MgO by PBE → me* 0.34 m_e